Computed values

According to GFN1-xTB (tight binding), TiMo2S3Se3 in P3m1 (remark: doubtful: it relaxed to a cell whose proportions differ from the given one's by over 8%) has a lowest optical phonon at the zone centre (negative if imaginary) of 11.38 cm⁻¹.

According to PBE, hexagonal Ca1 Cl1 H1 in P6₃/mmc has a lowest optical phonon at the zone centre (negative if imaginary) of 109.5 cm⁻¹.

According to MACE-MPA-0 (machine-learned potential), monoclinic Cd1 Mg2 O4 Zn1 in Cm has a lowest optical phonon at the zone centre (negative if imaginary) of 69.32 cm⁻¹.

According to PBE+D3, Cd3SeTe2 in P3m1 (at 1.5 GPa) has a lowest optical phonon at the zone centre (negative if imaginary) of 19.31 cm⁻¹.

At the RPBE level, Cs2AgBiSb2 in P-4m2 shows a lowest optical phonon at the zone centre (negative if imaginary) of 38.91 cm⁻¹.

At the PBEsol level, hexagonal C1 O2 in P6₂22 shows a lowest optical phonon at the zone centre (negative if imaginary) of -244.9 cm⁻¹, a mean electronic relative permittivity of 3.317, a long-wavelength refractive index (mean over directions) of 1.821 and a birefringence (extraordinary less ordinary index) of -0.002. Experiment gives C1 O2 (solid, Pa-3) a refractive index of 1.41 (at 589 nm).

At the PET-MAD-S 1.6 (machine-learned potential) level, BaPd2CS in P4mm shows a lowest optical phonon at the zone centre (negative if imaginary) of 38.45 cm⁻¹.

According to SevenNet-0 (machine-learned potential), tetragonal Nb1 O6 Zr2 in I4/mmm has a lowest optical phonon at the zone centre (negative if imaginary) of 73.91 cm⁻¹.

At the PBEsol level, WSiC2 in P3m1 shows a lowest optical phonon at the zone centre (negative if imaginary) of 55.86 cm⁻¹.

According to PET-OMAD-S (machine-learned potential), trigonal Al3 Cu1 Pt1 in P3m1 ((0001) plane strained biaxially by +2%, remaining dimensions unchanged) has a lowest optical phonon at the zone centre (negative if imaginary) of 92.13 cm⁻¹.

At the PBE level, GdGaO3 in R3c shows a lowest optical phonon at the zone centre (negative if imaginary) of 108.6 cm⁻¹.

According to r²SCAN, YSc2AlN4 in R3m has a lowest optical phonon at the zone centre (negative if imaginary) of 122.4 cm⁻¹, a mean electronic relative permittivity of 8.570 and a long-wavelength refractive index (mean over directions) of 2.927.

At the Stillinger-Weber (force field) level, CdHgZnTe3 in P3m1 shows a lowest optical phonon at the zone centre (negative if imaginary) of 35.12 cm⁻¹.

At the PBEsol level, rock-salt CdS in Fm-3m (+1.5% biaxial strain in the (001) plane) shows a lowest optical phonon at the zone centre (negative if imaginary) of 108.8 cm⁻¹.

At the r²SCAN level, monoclinic ordered ZnS₀.₇₅Se₀.₂₅ in Pm shows a lowest optical phonon at the zone centre (negative if imaginary) of 61.61 cm⁻¹, a mean electronic relative permittivity of 5.681 and a long-wavelength refractive index (mean over directions) of 2.384.

According to LDA, tetragonal N2 Rb1 in I4/mmm ((100) biaxial strain, ε = -0.75%) has a lowest optical phonon at the zone centre (negative if imaginary) of 192.4 cm⁻¹.

According to r²SCAN, an isolated sheet of Ca1 H2 O2 (under an in-plane biaxial strain of +3%) has a lowest optical phonon at the zone centre (negative if imaginary) of 237.3 cm⁻¹.

According to r²SCAN, orthorhombic ordered TiGa₀.₅Al₀.₅ in Cmmm (uniaxial strain ∥ [010]: +1.5%) has a lowest optical phonon at the zone centre (negative if imaginary) of 140.1 cm⁻¹.

According to PBE+D3(BJ), rhombohedral Sb2 Se2 Te1 in R3m ((0001) plane strained biaxially by +2%, remaining dimensions unchanged) has a lowest optical phonon at the zone centre (negative if imaginary) of 47.64 cm⁻¹.

At the MEAM (force field) level, L10 CuNi (uniaxial strain ∥ [100]: +2%) shows a lowest optical phonon at the zone centre (negative if imaginary) of 186.1 cm⁻¹.

At the vdW-DF-C09 level, hexagonal Mo1 S4 Sn1 in P6̄m2 shows a lowest optical phonon at the zone centre (negative if imaginary) of 42.36 cm⁻¹.

At the LDA level, 2H-Si₀.₅Ge₀.₅ shows a lowest optical phonon at the zone centre (negative if imaginary) of 71.02 cm⁻¹.

According to PBEsol, fluorite-type ScH₂ has a lowest optical phonon at the zone centre (negative if imaginary) of 1023 cm⁻¹.

At the r²SCAN level, anti-CdCl2-type Cs₂O shows a lowest optical phonon at the zone centre (negative if imaginary) of 50.70 cm⁻¹, a mean electronic relative permittivity of 4.043 and a long-wavelength refractive index (mean over directions) of 2.011.

According to r²SCAN, MgSnN2 in P3m1 (on the lattice of MgGeN2) has a lowest optical phonon at the zone centre (negative if imaginary) of 94.70 cm⁻¹.

According to PET-OMat-S (machine-learned potential), tetragonal C1 N1 Nb2 W2 in P4mm has a lowest optical phonon at the zone centre (negative if imaginary) of 117.5 cm⁻¹.

At the PBE level, rhombohedral ordered Ta₀.₅Nb₀.₅C in R3̄m ((0001) plane strained biaxially by +3%, remaining dimensions unchanged) shows a lowest optical phonon at the zone centre (negative if imaginary) of 71.02 cm⁻¹.

According to LDA, SrSnO3 in Pm-3m (at 20 GPa) has a lowest optical phonon at the zone centre (negative if imaginary) of 115.4 cm⁻¹, a mean electronic relative permittivity of 4.003, a long-wavelength refractive index (mean over directions) of 2.001 and a birefringence (extraordinary less ordinary index) of 0.000.

According to PBE+D3(BJ), orthorhombic As1 In2 N1 in Pmn2₁ has a lowest optical phonon at the zone centre (negative if imaginary) of 34.41 cm⁻¹.

According to PBE, trigonal Si5 Sn1 in P3m1 ((0001) biaxial strain, ε = -0.5%) has a lowest optical phonon at the zone centre (negative if imaginary) of 66.75 cm⁻¹.

At the rev-vdW-DF2 level, trigonal ordered Hg₀.₅Cd₀.₅Se in P3m1 (pressure: 1 GPa) shows a lowest optical phonon at the zone centre (negative if imaginary) of 21.52 cm⁻¹.

According to r²SCAN, fluorite-type LuH₂ in Fm3̄m ((111) biaxial strain, ε = +1%) has a lowest optical phonon at the zone centre (negative if imaginary) of 986.8 cm⁻¹.